* (100) SbAlTe$_3$ surface (P$\bar{1}$), slab thickness = 8.1 Å: HSE06 computed band gap 1.78 eV
* Y3Sc3IrTe2 (P31m), neutral Sc vacancy, 27-atom cell: r2SCAN largest shift of a host atom 0.272 Å
* Sr2HfZrO6 (I4/m): WC mean electron mass 0.64 electron masses
* CeAl$_2$Ge$_2$ (cerium aluminum germanide) (P$\bar{3}$m1): MS-PBEl density of states within about 0.2 eV of the Fermi level 0.982 states/eV per atom, spin polarisation near the Fermi level 67.41 %, largest spin moment on one atom 0.904 μB
* CsGaSe2 (C2/c), Bi substituting for Se, 1 in 16: SOGGA11 net spin moment of the cell 1 μB, largest spin moment on one atom 0.338 μB
* NbCoTe$_2$ (niobium cobalt telluride) (Cmce), two-dimensional (2D) nanosheet, 2 monolayers: HSE06+D3(BJ) density of states within about 0.2 eV of the Fermi level 0.317 states/eV per atom
* Fe3Co4Pt2Ni (P4mm), neutral Co vacancy (site 4 of 4), 40-atom cell: r2SCAN largest shift of a host atom 0.098 Å
* (010) YAsS surface (Pnma), slab thickness = 3.8 Å: r2SCAN electron affinity 4.76 eV
* Ba2Pd6BSb (C2/m), neutral B-on-Pd antisite, 30-atom cell, from the pure elements: r²SCAN+SOC (remark: doubtful: it includes the strain energy of another functional's geometry) defect formation energy 1.68 eV
* intermetallic Ta$_2$NbW$_3$ (C2/m): HSE06 density of states within about 0.4 eV of the Fermi level 0.626 states/eV per atom
* Cd2SeS (Pmc21): PBEsol hole mass (harmonic mean over directions) 0.250 m_e
* CaCo$_2$SiGe (I4mm), In-for-Ge substitution, with 20% indium: r²SCAN+rVV10 density of states within about 0.4 eV of the Fermi level 0.447 states/eV per atom
* intermetallic Ti$_2$Ru$_3$Ni$_2$Al$_3$ (C2/m): HSE06 density of states within about 0.2 eV of the Fermi level 0.405 states/eV per atom
* VHf$_2$NbC$_4$ (vanadium hafnium niobium carbide) (P$\bar{1}$), Cl-for-C substitution (next to 3 Hf, 1 Nb and 2 V), 1 of 16 replaced: r2SCAN lattice constant a 3.199 Å, lattice constant b 5.561 Å, lattice constant c 5.562 Å, mean distance from the doped site to its 6 nearest neighbours 2.526 Å, change in volume per atom 3.629 %
* ordered Ga$_{0.6}$Al$_{0.4}$As (I$\bar{4}$m2), Zn-for-Ga substitution (site 2 of 2), 1 of 9 replaced: HSE06 computed widest gap near the Fermi level 1.655 eV, computed gap between filled and empty levels 0.000 eV [observed: Ga0.6Al0.4As (alloy, F-43m): band gap 1.92 eV (film, 296 K, band-edge photoluminescence peak energy, composition by AES)]
* CsCdZn$_3$As$_3$ (cesium cadmium zinc arsenide) (Pmm2), neutral missing As atom (next to 2 Cd and 2 Zn), cell size N$_{atoms}$ = 32: PBEsol (remark: doubtful: the moment doesn't fit the electron count, so bands are partly filled on this k-mesh) net spin moment of the cell 0.696 μB, largest spin moment on one atom 0.088 μB